DFT results

Task: estimate the r2SCAN result for low-density a-InGaZnO4 containing one V_O, ρ = 4.75 g cm⁻³ (168-atom cell, configuration 8) (remark: a learned potential made the glass; not checked against measurements; corrected for the glass's own relaxation; a lower path may be missing).
Answer: migration energy for long-range transport measured from the global-minimum site, charge state +2 1.61 eV

Task: estimate the r2SCAN+rVV10 result for one HF molecule in amorphous SiO2 of low density (at one cell's lowest site, centred 2.49 Å from the nearest atom of the undisturbed glass, closest contact H to O 1.59 Å) (remark: not checked against measurements; the glass is a bond-switching model).
Answer: solution energy E_sol (gas-phase reference, negative = bound) -0.58 eV and zero-point vibrational energy (ZPVE) correction to the solution energy 0.08 eV

Task: estimate the RPBE on rescaled r2SCAN geometries result for the Mg-O pair (Mg on Cu's site and interstitial O) in Cu (Fm-3m) (108-site supercell) (remark: not checked against measurements; only an order of magnitude, with no vibrational entropy).
Answer: log₁₀ Keq for the pairing reaction X + Y ⇌ XY at 100 °C (dilute limit, concentrations normalized per host atom) 10.7 and log₁₀ Keq for the pairing reaction X + Y ⇌ XY at 400 °C (dilute limit, concentrations normalized per host atom) 6.3

Q: What does r2SCAN give for Cl substituting for Si at the B20 CoSi(001)/O-terminated α-quartz SiO2(0001) coincidence interface (one solute atom per 1.54 nm², with SiO2 strained 2.9% and 1.8% to fit a 8:7 surface-cell match at 0° rotation) (remark: not checked against measurements; an idealized interface, with no sites tried inside the SiO2; the partner has distorted; the host has moments that may be an artifact; the interface was relaxed in a higher electronic state; a lower, rearranged form isn't counted; the conductor would break within itself first; the fracture surfaces are metastable; the bare oxygen-rich face may have a lower form)?
A: The free-surface segregation energy (substitutional, bulk CoSi reference, solute on the CoSi fracture face, negative = binding) is -6.80 eV.

Task: estimate the r2SCAN + transition-state theory with a kT/h prefactor result for an N vacancy near the interface of Si3N4 on the polar faces of GaN (1.2 Å into the amorphous Si3N4 from interface 1, the Ga face, (0001), of GaN against Si3N4, total charge +2, reaction: H in the N vacancy → the vacancy + H on a nearby anion) (remark: one path at one site in one model; a higher saddle may be missing; more than one step, with one saddle converged; not checked against measurements).
Answer: log10 kf (kf in s⁻¹, ZPE-corrected) at 125 °C -19.6 and log10 kf (kf in s⁻¹, ZPE-corrected) at 400 °C -6.1

Q: What does transition-state theory on rev-vdW-DF2//r2SCAN+rVV10 give for trichloro(cyclopentadienyl)hafnium adsorbed on a full inhibitor layer of (dimethylamino)trimethylsilane (bound by SiMe3(NMe2) → SiC5H14N* + ½ H2; 1.9 per nm²) on bare Ru(0001) slab (in-plane cell area 1.57 nm², pressure of the gas 10 Pa) (remark: not checked against measurements; it binds more strongly between the inhibitors; rates may be too high at low temperature; with estimated vibrations)?
A: The log₁₀ of the equilibrium fractional surface coverage of the undissociated molecule at 250 °C, reactions excluded is -10.4.

Task: estimate the r2SCAN result for As_i diffusion in θ-aluminium oxide (path: the lowest for long-range travel along one line, charge -1) (remark: a rival form or path lies close; not checked against measurements).
Answer: migration energy Em at ΔV/V0 = -1.5% (hydrostatic) 0.170 eV, migration energy Em at ΔV/V0 = +1.5% (hydrostatic) 0.339 eV, hopping barrier for (001) biaxial strain of +2% 0.625 eV, migration energy at -1% strain under uniaxial stress along [100] 0.207 eV and migration energy at +1% strain under uniaxial stress along [100] 0.297 eV

Q: What does LC-ωPBE-D3(BJ)/SMD//B3LYP-D4 give for attack by H2O2, with retention of its O–O bond, that ruptures the Ga–O bond of a Ga(OH)F(H2O)-OGa(OH)2(H2O) cluster representing Ga2O3 in aqueous medium (microsolvated by 3 extra waters, 1 mol/L etchant, metal binds the entering ligand first) (remark: this method missed its lab check; includes the metal's uptake of water; the metal may hold too few waters; forms with a further bridge, which can be much lower, were left out)?
A: The G_rel of the reactant complex (RC) at 25 °C, with the infinitely separated reactants set to zero is 2.7 kJ mol⁻¹, the ΔG of TS1 for Ga-O bond formation at 25 °C with respect to the separate reactants is 15.3 kJ mol⁻¹, the Gibbs free energy of the intermediate (bond intact, new non-water ligand on the metal) relative to the separated reactants at 25 °C is 10.0 kJ mol⁻¹, the Gibbs free energy change ΔG on going from the separated reactants to the second TS (Ga–O scission) at 25 °C is 48.0 kJ mol⁻¹ and the Gibbs free energy change from the separated reactants to the product complex at 25 °C is 16.9 kJ mol⁻¹.

Q: What does r2SCAN+rVV10 give for a surface Ni atom (bonded to 5 Si, and to In of the adsorbate; 0.1 Å below the adsorbate-free surface's top heavy atom) beside intact adsorbed InMe3 on clean NiSi(010) surface (indexed in Pnma with b as the shortest axis) (adsorption density 0.89 nm⁻²) (remark: the thin slab distorts; the surface is metastable, as it has a lower form; partly dissociated, with a bond stretched by over 18%; at best metastable, as a reacted form is lower)?
A: The length of the shortest nickel–silicon bond is 2.27 Å, the Ni-Si bond length (max) is 2.61 Å and the distance from surface Ni to the bonded In atom of the adsorbate is 2.67 Å.

Task: estimate the r2SCAN+rVV10 result for the band of the scissor of NH2 bonded to Si (3 modes per cell) at the reacting site before the step N-H* + Si(nPr)Cl3 → N-Si(nPr)Cl2* + HCl on β-phase Si3N4 (0001) surface with areal densities of 6.0 NH2/nm² and 6.0 NH/nm² (simulation cell of 1.5 nm²) (remark: such values missed their lab check in r2SCAN+rVV10).
Answer: harmonic freq. (intensity-weighted avg.) 1529 1/cm and harmonic band position after H → D exchange 1142 1/cm

Q: What does r2SCAN+rVV10 give for SiH2I2 adsorption on hydroxylated hexagonal La2O3(0001), OH coverage 10.0 nm⁻² (non-dissociative adsorption, θ = 0.83 nm⁻²) (remark: partly dissociated, with a bond stretched by over 18%; distant slab atoms move, so it may depend on the cell's size; one of several forms of this termination; the surface is metastable, as it has a lower form; at best metastable, as a reacted form is lower in r2SCAN+rVV10; a bond of the surface opens)?
A: The Bader charge on the adsorbate (net, positive for electron loss) is 0.05 e and the vacuum level shift ΔE_vac due to adsorption is 1.66 eV.

Task: estimate the detailed balance with unit sticking on r2SCAN+rVV10//rev-vdW-DF2 result for CH3CHCH2 adsorbed on Al/Co-terminated CoAl(110) (remark: the same calculation in rev-vdW-DF2 missed its lab check on binding energies; the slab's lower magnetic state isn't used).
Answer: log10 k_des(200 °C) in s⁻¹ 0.3, log10 k_des(300 °C) in s⁻¹ 3.4 and log10 k_des(400 °C) in s⁻¹ 5.5